Simulation summary

- Co (P6₃/mmc, #194), uniaxial tension along [21̄1̄0] superimposed on a constant hydrostatic pressure of 4 GPa, other stress components relaxed, stress and strain relative to the hydrostatic state: PBEsol transverse strain perpendicular to the loading direction and to [0001] at 1% tensile strain -0.4 %, transverse strain perpendicular to the loading direction and to [0001] at 2.5% tensile strain -1.1 %, transverse strain perpendicular to the loading direction and to [0001] at 5% tensile strain -2.2 %, transverse strain perpendicular to the loading direction and to [0001] at 6.2% tensile strain -2.7 %, transverse strain perpendicular to the loading direction and to [0001] at 7.5% tensile strain -3.3 %, transverse strain perpendicular to the loading direction and to [0001] at 8.4% tensile strain -3.8 %
- TaN (Fm3̄m, #225), tensile loading in the [100] direction, uniaxial stress state: r2SCAN (remark: in r2SCAN the structure is unstable, or nearly so, even before it's strained) transverse strain perpendicular to the loading direction and to [010] at 1% tensile strain -0.2 %, transverse strain perpendicular to the loading direction and to [010] at 2.5% tensile strain -0.4 %, transverse strain perpendicular to the loading direction and to [010] at 5% tensile strain -0.9 %, transverse strain perpendicular to the loading direction and to [010] at 7.5% tensile strain -1.4 %, transverse strain perpendicular to the loading direction and to [010] at 10% tensile strain -1.8 %, transverse strain perpendicular to the loading direction and to [010] at 11.6% tensile strain -2.1 %
- AlCo (Pm3̄m, #221), tensile loading in the [111] direction, uniaxial stress state: r2SCAN (remark: run without spin, though a magnetic state lies lower at the highest stress) transverse strain along [11̄0] at 15% tensile strain -2.6 %, transverse strain along [11̄0] at 17.5% tensile strain -3.1 %, transverse strain along [11̄0] at 20% tensile strain -3.5 %, transverse strain along [11̄0] at 22.5% tensile strain -4.0 %, transverse strain along [11̄0] at 25% tensile strain -4.4 %, transverse strain along [11̄0] at 27.5% tensile strain -4.8 %
- AlN (P6₃mc, #186), wurtzite, uniaxial compression along [21̄1̄0], all other stress components relaxed: r2SCAN (remark: past the first instability in r2SCAN) lateral strain ε_lat parallel to [0001] at 28% axial shortening 3.1 %, lateral strain ε_lat parallel to [0001] at 29% axial shortening 4.0 %, lateral strain ε_lat parallel to [0001] at 29.5% axial shortening 5.2 %, lateral strain ε_lat parallel to [0001] at 30% axial shortening 6.7 %
- MoSi₂ (I4/mmm, #139), C11b, tension ∥ [100], all other σij = 0: r2SCAN (remark: past the first instability in r2SCAN) transverse strain along [010] at 15% tensile strain -3.1 %, transverse strain along [010] at 16.4% tensile strain -3.6 %, transverse strain along [010] at 17.5% tensile strain -4.4 %, transverse strain along [010] at 18.1% tensile strain -4.8 %, transverse strain along [010] at 18.8% tensile strain -5.7 %, transverse strain along [010] at 20% tensile strain -7.5 %
- NiSi (Pnma, #62), isostructural with MnP, axes chosen so that b < a < c, pulled parallel to [001], only the axial stress nonzero: r2SCAN transverse strain perpendicular to the loading direction and to [100] at 14% tensile strain -10.1 %, transverse strain perpendicular to the loading direction and to [100] at 15% tensile strain -10.1 %, transverse strain perpendicular to the loading direction and to [100] at 15.3% tensile strain -10.1 %, transverse strain perpendicular to the loading direction and to [100] at 15.6% tensile strain -10.1 %, transverse strain perpendicular to the loading direction and to [100] at 16.2% tensile strain -9.6 %, transverse strain perpendicular to the loading direction and to [100] at 17.5% tensile strain -5.1 %
- Ta (Im-3m), in tension along [210], other stresses relaxed: r2SCAN transverse strain along [001] at 1% tensile strain -0.4 %, transverse strain along [001] at 2.5% tensile strain -1.0 %, transverse strain along [001] at 5% tensile strain -2.0 %, transverse strain along [001] at 7.5% tensile strain -3.1 %, transverse strain along [001] at 10% tensile strain -5.3 %, transverse strain along [001] at 12.5% tensile strain -7.0 %
- TiN (Fm3̄m, #225), compression ∥ [100], all other σij = 0: r2SCAN lateral strain ε_lat parallel to [010] at 0.8% axial shortening 0.1 %, lateral strain ε_lat parallel to [010] at 2% axial shortening 0.4 %, lateral strain ε_lat parallel to [010] at 4% axial shortening 0.8 %, lateral strain ε_lat parallel to [010] at 6% axial shortening 1.3 %, lateral strain ε_lat parallel to [010] at 8% axial shortening 1.7 %, lateral strain ε_lat parallel to [010] at 10% axial shortening 2.3 %
- SiC (P6₃mc, #186), 4H, compression ∥ [21̄1̄0], uniaxial stress condition: r2SCAN (remark: past the first instability in r2SCAN) transverse strain perpendicular to the loading direction and to [0001] at 18% compressive strain 3.1 %, transverse strain perpendicular to the loading direction and to [0001] at 20% compressive strain 4.1 %, transverse strain perpendicular to the loading direction and to [0001] at 21% compressive strain 4.8 %, transverse strain perpendicular to the loading direction and to [0001] at 22% compressive strain 5.3 %
- C (Fd3̄m, #227), tensile loading in the [221] direction, uniaxial stress state: r2SCAN transverse strain perpendicular to the loading direction and to [11̄0] at 1% tensile strain -0.1 %, transverse strain perpendicular to the loading direction and to [11̄0] at 2.5% tensile strain -0.2 %, transverse strain perpendicular to the loading direction and to [11̄0] at 5% tensile strain -0.3 %, transverse strain perpendicular to the loading direction and to [11̄0] at 7.5% tensile strain -0.5 %, transverse strain perpendicular to the loading direction and to [11̄0] at 10% tensile strain -0.6 %, transverse strain perpendicular to the loading direction and to [11̄0] at 12.5% tensile strain -0.7 %
- Rh (Fm3̄m, #225), tensile loading in the [110] direction, uniaxial stress state: r2SCAN transverse strain along [001] at 1% tensile strain -0.4 %, transverse strain along [001] at 2.5% tensile strain -1.0 %, transverse strain along [001] at 5% tensile strain -2.0 %, transverse strain along [001] at 7.5% tensile strain -3.3 %, transverse strain along [001] at 8.8% tensile strain -3.9 %, transverse strain along [001] at 10% tensile strain -4.6 %
- MgO (Fm-3m), in tension along [100], other stresses relaxed: r2SCAN transverse strain perpendicular to the loading direction and to [010] at 1% tensile strain -0.2 %, transverse strain perpendicular to the loading direction and to [010] at 2.5% tensile strain -0.5 %, transverse strain perpendicular to the loading direction and to [010] at 5% tensile strain -1.0 %, transverse strain perpendicular to the loading direction and to [010] at 7.5% tensile strain -1.5 %, transverse strain perpendicular to the loading direction and to [010] at 10% tensile strain -1.9 %
- W (Im3̄m, #229), tensile loading in the [111] direction, uniaxial stress state: r2SCAN transverse strain perpendicular to the loading direction and to [11̄0] at 1% tensile strain -0.3 %, transverse strain perpendicular to the loading direction and to [11̄0] at 2.5% tensile strain -0.7 %, transverse strain perpendicular to the loading direction and to [11̄0] at 5% tensile strain -1.4 %, transverse strain perpendicular to the loading direction and to [11̄0] at 7.5% tensile strain -2.1 %, transverse strain perpendicular to the loading direction and to [11̄0] at 10% tensile strain -2.8 %, transverse strain perpendicular to the loading direction and to [11̄0] at 12.5% tensile strain -3.4 %
- Al2O3 (R-3c), corundum-type structure, in tension along [2-1-10], other stresses relaxed: r2SCAN (remark: past the first instability in r2SCAN) transverse strain along [011̄0] at 15% tensile strain -2.9 %, transverse strain along [011̄0] at 17.5% tensile strain -3.1 %, transverse strain along [011̄0] at 20% tensile strain -3.4 %
- Ir (Fm-3m), in tension along [110], other stresses relaxed: r2SCAN transverse strain perpendicular to the loading direction and to [001] at 1% tensile strain -0.1 %, transverse strain perpendicular to the loading direction and to [001] at 2.5% tensile strain -0.3 %, transverse strain perpendicular to the loading direction and to [001] at 5% tensile strain -0.6 %, transverse strain perpendicular to the loading direction and to [001] at 7.5% tensile strain -0.9 %
- HfO₂ (P2₁/c, #14), baddeleyite form with β = 100° and a < b < c, compressive strain applied along [100], remaining strain components free to relax: r2SCAN lateral strain ε_lat parallel to [010] at 0.8% axial shortening 0.3 %, lateral strain ε_lat parallel to [010] at 2% axial shortening 0.8 %, lateral strain ε_lat parallel to [010] at 4% axial shortening 1.5 %, lateral strain ε_lat parallel to [010] at 6% axial shortening 2.3 %, lateral strain ε_lat parallel to [010] at 8% axial shortening 3.0 %, lateral strain ε_lat parallel to [010] at 10% axial shortening 3.6 %
- Pd (Fm3̄m, #225), tensile loading in the [110] direction, uniaxial stress state: r2SCAN (remark: a lower, probably false magnetic state was set aside; run without spin, though a magnetic state lies lower at the highest stress) transverse strain along [001] at 12.5% tensile strain -11.8 %
- Si (Fd-3m), ordered alloy with C on 1 of 16 Si sites, neutral Si15C cell of symmetry F-43m, in tension along [111], other stresses relaxed: r2SCAN (remark: the structure may change to another form before the highest stress) transverse strain along [11̄0] at 20% tensile strain -1.8 %, transverse strain along [11̄0] at 22.5% tensile strain -1.9 %, transverse strain along [11̄0] at 25% tensile strain -2.0 %
- CoSi2 (Fm-3m), fluorite-type structure, in compression along [100], other stresses relaxed: r2SCAN lateral strain ε_lat parallel to [010] at 0.8% axial shortening 0.3 %, lateral strain ε_lat parallel to [010] at 2% axial shortening 0.8 %, lateral strain ε_lat parallel to [010] at 4% axial shortening 1.5 %, lateral strain ε_lat parallel to [010] at 6% axial shortening 2.3 %, lateral strain ε_lat parallel to [010] at 8% axial shortening 3.1 %, lateral strain ε_lat parallel to [010] at 10% axial shortening 3.9 %
- BAs (F4̄3m, #216), tensile loading in the [110] direction, uniaxial stress state: r2SCAN transverse strain perpendicular to the loading direction and to [001] at 1% tensile strain 0.0 %, transverse strain perpendicular to the loading direction and to [001] at 2.5% tensile strain 0.0 %, transverse strain perpendicular to the loading direction and to [001] at 5% tensile strain -0.1 %, transverse strain perpendicular to the loading direction and to [001] at 7.5% tensile strain -0.1 %, transverse strain perpendicular to the loading direction and to [001] at 10% tensile strain -0.1 %, transverse strain perpendicular to the loading direction and to [001] at 12.5% tensile strain -0.1 %
- AlNi (Pm3̄m, #221), uniaxial tension along [111] superimposed on a constant hydrostatic pressure of 4 GPa, other stress components relaxed, stress and strain relative to the hydrostatic state: r2SCAN (remark: past the first instability in r2SCAN) transverse strain perpendicular to the loading direction and to [11̄0] at 30% tensile strain -5.9 %, transverse strain perpendicular to the loading direction and to [11̄0] at 32.5% tensile strain -6.4 %
- AlAs (F4̄3m, #216), tensile loading in the [100] direction, uniaxial stress state: r2SCAN transverse strain along [010] at 30% tensile strain -4.9 %, transverse strain along [010] at 32.5% tensile strain -5.2 %, transverse strain along [010] at 35% tensile strain -5.8 %, transverse strain along [010] at 37.5% tensile strain -6.6 %
- Fe (Im3̄m, #229), tensile loading in the [100] direction, uniaxial stress state: PBEsol transverse strain along [010] at 15% tensile strain -4.9 %, transverse strain along [010] at 16.2% tensile strain -5.3 %, transverse strain along [010] at 17.5% tensile strain -5.7 %, transverse strain along [010] at 18.6% tensile strain -6.0 %, transverse strain along [010] at 20% tensile strain -6.5 %, transverse strain along [010] at 22.5% tensile strain -7.3 %
- WSi₂ (I4/mmm, #139), C11b crystal, pulled along [001], hydrostatic confining pressure held at 8 GPa, other stresses relaxed, stress and strain exclude the hydrostatic preload: r2SCAN (remark: past the first instability in r2SCAN) transverse strain along [100] at 10% tensile strain -1.8 %, transverse strain along [100] at 12.5% tensile strain -2.2 %, transverse strain along [100] at 15% tensile strain -2.6 %, transverse strain along [100] at 17.5% tensile strain -3.0 %, transverse strain along [100] at 20% tensile strain -3.4 %, transverse strain along [100] at 22.5% tensile strain -3.8 %
- RuAl (Pm-3m), in tension along [100], other stresses relaxed: r2SCAN transverse strain along [010] at 1% tensile strain -0.3 %, transverse strain along [010] at 2.5% tensile strain -0.8 %, transverse strain along [010] at 5% tensile strain -1.5 %, transverse strain along [010] at 7.5% tensile strain -2.1 %, transverse strain along [010] at 10% tensile strain -2.8 %, transverse strain along [010] at 12.5% tensile strain -3.4 %
- GaAs (F4̄3m, #216), uniaxial tension along [111] superimposed on a constant hydrostatic pressure of 8 GPa, other stress components relaxed, stress and strain relative to the hydrostatic state: r2SCAN transverse strain along [11̄0] at 25% tensile strain -2.8 %
- CaF₂ (Fm3̄m, #225), fluorite lattice, pulled along [100], free to deform laterally and in shear: r2SCAN transverse strain perpendicular to the loading direction and to [010] at 1% tensile strain -0.2 %, transverse strain perpendicular to the loading direction and to [010] at 2.5% tensile strain -0.5 %, transverse strain perpendicular to the loading direction and to [010] at 5% tensile strain -1.0 %, transverse strain perpendicular to the loading direction and to [010] at 7.5% tensile strain -1.4 %, transverse strain perpendicular to the loading direction and to [010] at 10% tensile strain -1.8 %
- Ru (P6₃/mmc, #194), tensile axis [0001], superimposed isotropic tension held at 2 GPa, remaining stresses relaxed, with the hydrostatically expanded crystal as the stress and strain reference: r2SCAN (remark: past the first instability in r2SCAN) transverse strain along [21̄1̄0] at 7.5% tensile strain -1.3 %, transverse strain along [21̄1̄0] at 10% tensile strain -1.7 %, transverse strain along [21̄1̄0] at 12.5% tensile strain -2.0 %, transverse strain along [21̄1̄0] at 15% tensile strain -2.4 %, transverse strain along [21̄1̄0] at 17.5% tensile strain -2.8 %, transverse strain along [21̄1̄0] at 20% tensile strain -3.2 %
- Ru2Al3 (I4/mmm), Os2Al3-type structure, in tension along [100], other stresses relaxed: r2SCAN transverse strain along [010] at 13.8% tensile strain -3.8 %, transverse strain along [010] at 15% tensile strain -4.5 %
- InSb (F4̄3m, #216), tensile loading in the [111] direction, uniaxial stress state: r2SCAN transverse strain along [11̄0] at 15% tensile strain -2.0 %, transverse strain along [11̄0] at 17.5% tensile strain -2.0 %, transverse strain along [11̄0] at 18.8% tensile strain -2.0 %, transverse strain along [11̄0] at 20% tensile strain -1.9 %
- SiO₂ (P3₁21, #152), α-quartz type, under purely uniaxial tensile stress along [21̄1̄0]: r2SCAN transverse strain perpendicular to the loading direction and to [011̄0] at 15% tensile strain -5.1 %, transverse strain perpendicular to the loading direction and to [011̄0] at 17.5% tensile strain -6.3 %, transverse strain perpendicular to the loading direction and to [011̄0] at 20% tensile strain -7.5 %, transverse strain perpendicular to the loading direction and to [011̄0] at 22.5% tensile strain -8.6 %, transverse strain perpendicular to the loading direction and to [011̄0] at 25% tensile strain -9.7 %, transverse strain perpendicular to the loading direction and to [011̄0] at 27.5% tensile strain -10.9 %
- InAs (F4̄3m, #216), tensile loading in the [110] direction, uniaxial stress state: r2SCAN transverse strain perpendicular to the loading direction and to [001] at 1% tensile strain -0.1 %, transverse strain perpendicular to the loading direction and to [001] at 2.5% tensile strain 0.0 %, transverse strain perpendicular to the loading direction and to [001] at 5% tensile strain 0.0 %, transverse strain perpendicular to the loading direction and to [001] at 7.5% tensile strain 0.1 %, transverse strain perpendicular to the loading direction and to [001] at 10% tensile strain 0.2 %, transverse strain perpendicular to the loading direction and to [001] at 12.5% tensile strain 0.3 %